Simulation summary

crystal; symmetry; case; method; result; measured
MgSSeZn; No. 160; -; vdW-DF-C09; hole mass (harmonic mean over directions) 0.421 m_e; -
Al2BIn3P6; No. 156; pressurized to 1.5 GPa; r2SCAN; volume 21 Å³/atom; -
Cu2Nb; No. 227; -; r2SCAN; "elastic constant C44 69.11 GPa; largest spin moment on one atom 0.928 μB; Poisson's ratio (Hill average) 0.319; longitudinal speed of sound in a polycrystal 5.548 km/s; transverse speed of sound in a polycrystal 2.861 km/s; elastic Debye temperature 398.8 K"; -
AgInMnTe3; No. 8; spin spiral with a rotation angle of 120°; B3LYP; "largest spin moment on one atom 4.299 μB; energy relative to the parallel start -51.51 meV per Mn atom"; -
BaHg2P2Sr; No. 164; -; LDA; "elastic constant C33 69.26 GPa; elastic constant C44 41.79 GPa; Poisson's ratio (Hill average) 0.289; longitudinal speed of sound in a polycrystal 3.709 km/s; transverse speed of sound in a polycrystal 2.020 km/s; elastic Debye temperature 230.2 K"; -
C10Cl4N4S4; No. 14; -; r2SCAN; calculated band gap 1.9 eV; -
NaHSe; Ama2; -; optB88-vdW; formation energy -0.7 eV/atom; NaHSe (phase not stated): formation enthalpy -27.8 kcal/mol (298 K)
Ru2WZn; No. 225; -; MACE-MPA-0 (machine-learned potential); "longitudinal speed of sound in a polycrystal 5.847 km/s; transverse speed of sound in a polycrystal 2.857 km/s; elastic Debye temperature 393.1 K"; -
FeHfNaTe4; No. 8; -; HISS; magnetic moment 0.1 μB/atom; -
GeMgPb2Te4; No. 65; -; PET-OMat-S (machine-learned potential); volume 32 Å³/atom; -
C13H6F3I2N; P212121; at 4 GPa; HSE06+D3; electron effective mass 2.90 m_e; -
AsCa4K4P3; No. 38; -; BEEF-vdW; calculated band gap 1.7 eV; -